Computed values

| Crystal | Symmetry | System | Method | Remark | Result | measured |
|---|---|---|---|---|---|---|
| Rh2O3(II)-type Fe2O3 | - | Se_O center (site 1 of 2), 1/24 substitution | hybrid DFT (HSE06) | - | largest spin moment on one atom 4.248 μB | - |
| CdPb2SeTe2 | P3m1, no. 156 | (11-20) face, 10.9 Å slab | HISS | - | electron affinity 3.7 eV | - |
| AuAsO4 | I-4, no. 82 | (100) face, 6.0 Å slab | DFT-LDA | - | ionization potential 7.9 eV | - |
| Mo3VSe8 | Pmm2 | - | rMS-RPBEl | - | density of states within about 0.4 eV of the Fermi level 0.347 states/eV per atom | - |
| ZnY2SiN4 | Pm, no. 6 | - | DFT (PBEsol) | - | volume 15 Å³ per atom | - |
| TiCr2O4 | C2/c, no. 15 | neutral Va_Ti center, cell size N_atoms = 28 | HISS | - | calculated widest gap near the Fermi level 3.385 eV; calculated gap between filled and empty levels 3.385 eV; net spin moment of the cell 0.000 μB; largest spin moment on one atom 3.151 μB | - |
| Pt4Co2Fe3 | C2/m, no. 12 | - | DFT (r2SCAN) | - | net magnetic moment 1.6 μB per atom | - |
| Ga4Al4P7As | R3m | neutral Al-on-Ga antisite (site 3 of 4), 48-atom cell, from the pure elements | optB86b-vdW | doubtful: it includes the strain energy of another functional's geometry | formation energy -0.5 eV | - |
| cristobalite-type GeO2 | P41212, no. 92 | - | hybrid DFT (HSE06) | - | calculated band gap 5.4 eV | GeO2 (rutile, P42/mnm): band gap = 4.68 eV |
| InN | F-43m | Pd substituting for In, 1 in 16 | HSE12 | - | calculated widest gap near the Fermi level 0.778 eV; calculated gap between filled and empty levels 0.778 eV; net spin moment of the cell 3 μB; largest spin moment on one atom 1.324 μB | undoped InN (zincblende, F-43m): band gap = 0.61 eV (direct) |
| ordered Al0.5Ga0.5N | P3m1, no. 156 | Zn_Ga center, 1/9 substitution | DFT (PBEsol) | doubtful: the moment doesn't fit the electron count, so bands are partly filled on this k-mesh | net spin moment of the cell 0.832 μB; largest spin moment on one atom 0.106 μB | - |
| Fe2BaH6 | P6/mmm, no. 191 | (10-11) face, 12.3 Å slab | HISS | doubtful: this k-mesh is coarse for a metal | work function 3.2 eV | - |
| Ti2ZrGeO8 | C222, no. 21 | neutral Va_O center (next to 2 Ti and 1 Zr), cell size N_atoms = 72 | hybrid DFT (HSE06) | - | mean outward shift of the defect site's first shell of neighbours 0.052 Å; largest shift of a host atom 0.073 Å | - |
| Pt3PdSe8 | R-3m | - | HSE06+D3(BJ) | doubtful | calculated band gap 0.3 eV | - |
| Hf6C5 | R-3m, no. 166 | - | DFT (r2SCAN) | - | lattice constant a 3.582 Å; lattice constant c 42.94 Å | - |
| Al4Rh5Zr | P4/mmm, no. 123 | - | r2SCAN+SOC | - | formation energy -1.1 eV per atom | - |